DFT results

BaCaAgAu (Amm2); DFT-r2SCAN; elastic constant (C44): 16.0 GPa; elastic constant (C55): 17.3 GPa; elastic constant (C66): 18.2 GPa